DFT results

The (100) surface plane of GeSiSrZn₂ [I4mm] (8.7-Å-thick slab) was studied in DFT-PBEsol, where its surface energy equals 0.89 J/m².
The (100) surface of CaCoNiSi2 [I-4m2] (3.9 Å film) was studied in DFT-HSE06 (remark: doubtful: it includes the strain energy of another functional's geometry), where its surface energy equals 1.59 J/m².
The (010) surface of LaYIrGa [Amm2] (10.4 Å film) was studied in DFT-PBEsol, where its surface energy equals 1.07 J/m².
The (101̄0) surface plane of In₆MgNiSr₂ [P3̄m1] (17.9-Å-thick slab) was studied in BEEF-vdW (remark: doubtful: it includes the strain energy of another functional's geometry), where its surface energy equals 0.55 J/m².
Within DFT-r2SCAN, the (010) surface plane of CoHfNbSi₂ [C2/m] (7.6-Å-thick slab) is found to have a surface energy of 2.63 J/m².
The (110) surface plane of CHf₂N [P4/nmm] (4.6-Å-thick slab) was studied in AM05 (remark: doubtful: it includes the strain energy of another functional's geometry), where its surface energy equals 1.99 J/m².
The (101̄0) surface plane of AlIn₂N₃ [P3̄m1] (10.9-Å-thick slab) was studied in PET-OMat-S (machine-learned potential), where its surface energy equals 1.58 J/m².
The (10-10) surface of CoPtCu4 [P-3m1] (13.5 Å film) was studied in DFT-r2SCAN, where its surface energy equals 1.70 J/m².
Within DFT-PBEsol, the (110) surface plane of Mo₂TaTi [P4mm] (6.7-Å-thick slab) is found to have a surface energy of 2.75 J/m².
Within HISS, the (112̄0) surface plane of NRhTi₂ [R3̄m] (8.7-Å-thick slab) (remark: doubtful: it includes the strain energy of another functional's geometry) is found to have a surface energy of 2.42 J/m².
Within DFT-HSE06, the (101̄0) surface plane of AlBaCu₂ [P6₃/mmc] (7.4-Å-thick slab) (remark: doubtful: it includes the strain energy of another functional's geometry) is found to have a surface energy of 0.98 J/m².
The (110) surface plane of ordered Mg₀.₅Zn₀.₅La [Fm3̄m] (10.7-Å-thick slab) was studied in DFT-PBEsol, where its surface energy equals 0.86 J/m².